Crystal & Symmetry & System & Method & Result \\
\hline
Ti2Ta4Nb & P-1 & (010) surface, 18.3 Å film & r²SCAN & density of electronic states g(E) within roughly 0.2 eV on either side of the Fermi level 1.335 states/eV per atom \\
Nb3Se2 & I4/mmm & - & LDA & density of electronic states g(E) within roughly 0.2 eV on either side of the Fermi level 0.417 states/eV per atom; Voigt–Reuss–Hill shear modulus 48.13 GPa; polycrystalline Young's modulus (Hill) 120.1 GPa; second-order elastic constant C$_{11}$ 300.5 GPa; second-order elastic constant C$_{12}$ 100.6 GPa; second-order elastic constant C$_{13}$ 20.52 GPa \\
Pd1 Sc1 Si1 & - & (11-20)-oriented film, about 11 Å thick (on the ordered crystal's own axes), with Ag for the outermost Pd & HSEsol & density of electronic states g(E) within roughly 0.2 eV on either side of the Fermi level 0.365 states/eV per atom \\
Al1 Pt8 & - & (100)-oriented film, about 8 Å thick ({110} on the underlying cubic axes), with Pd for the outermost Pt & r²SCAN & density of electronic states g(E) within roughly 0.2 eV on either side of the Fermi level 1.186 states/eV per atom \\
orthorhombic Ag3 Au2 Cu2 & No. 65 & - & SOGGA & density of electronic states g(E) within roughly 0.2 eV on either side of the Fermi level 0.291 states/eV per atom \\
tetragonal Mg1 Ni1 Sc2 & No. 123 & - & r2SCAN+rVV10 & density of electronic states g(E) within roughly 0.2 eV on either side of the Fermi level 0.694 states/eV per atom; average Fermi velocity 3.790 10⁵ m/s \\
cubic Ga1 Mn1 Rh2 & No. 225 & - & N12 & density of electronic states g(E) within roughly 0.2 eV on either side of the Fermi level 0.639 states/eV per atom; average Fermi velocity 2.128 10⁵ m/s; spin polarization ratio near the Fermi energy 85.27 %; largest local spin magnetic moment μ$_{spin}$ 3.316 μ_B \\
hexagonal Au1 C2 Ga1 Ti4 & No. 187 & - & r2SCAN+SOC & density of electronic states g(E) within roughly 0.2 eV on either side of the Fermi level 0.612 states/eV per atom \\
Sr4Sb2N & I4/mmm & - & r²SCAN & density of electronic states g(E) within roughly 0.2 eV on either side of the Fermi level 0.611 states/eV per atom \\
Sc2 Se1 & - & (100)-oriented film, about 7 Å thick, with Ag for the outermost Sc & r²SCAN & density of electronic states g(E) within roughly 0.2 eV on either side of the Fermi level 0.503 states/eV per atom \\
V4Rh5 & - & (100) film, about 8 Å thick ({110} on the underlying cubic axes), with Co for the outermost Rh & PBEsol & density of electronic states g(E) within roughly 0.2 eV on either side of the Fermi level 1.225 states/eV per atom; spin polarization ratio near the Fermi energy -2.23 %; largest local spin magnetic moment μ$_{spin}$ 0.465 μ_B \\
Cr8 Ru5 & - & (10-11)-oriented film, about 8 Å thick, with Mo for the outermost Cr & HISS & density of electronic states g(E) within roughly 0.2 eV on either side of the Fermi level 0.627 states/eV per atom \\